Hf₂PdAl₃ in R3̄m
functional: DFT (LDA)
ΔHf: -0.6 eV atom⁻¹

Li₂AuCuTe₂ in P6̄m2
functional: DFT-HSE06
remark: doubtful: it includes the strain energy of another functional's geometry
ΔHf: -0.6 eV atom⁻¹

Hf₂InN in R3̄m
functional: mBEEF
remark: doubtful: it includes the strain energy of another functional's geometry
ΔHf: -1.1 eV atom⁻¹

NbW₄ in I4/m
functional: MACE-MPA-0 (machine-learned potential)
ΔHf: 0.0 eV atom⁻¹

BaCaBi₂O₄I₂ in Amm2
functional: DFT (LDA)
remark: doubtful: it includes the strain energy of another functional's geometry
ΔHf: -2.1 eV atom⁻¹

TiPd5P in P4/mmm
functional: DFT (LDA)
remark: doubtful: it includes the strain energy of another functional's geometry
ΔHf: -0.6 eV atom⁻¹

Mg2Sn2PAs3 in C2
functional: DFT-r2SCAN
ΔHf: -0.4 eV atom⁻¹

PbCd₂SeTe₂ in Cm
functional: MS2
remark: doubtful: it includes the strain energy of another functional's geometry
ΔHf: -0.3 eV atom⁻¹

Au₂PSe₄ in I4̄2m
functional: r2SCAN+rVV10+SOC
ΔHf: 0.1 eV atom⁻¹

Sr₃SbBr₃ in Pm3̄m
functional: PET-OMAD-S+D3(BJ) (machine-learned potential)
ΔHf: -1.9 eV atom⁻¹

Pt₇Te in Fm3̄m
functional: DFT-HSE06
remark: doubtful: it includes the strain energy of another functional's geometry
ΔHf: 0.0 eV atom⁻¹

Au6Ag in P4/mmm
functional: SevenNet-l3i5 (machine-learned potential)
ΔHf: 0.0 eV atom⁻¹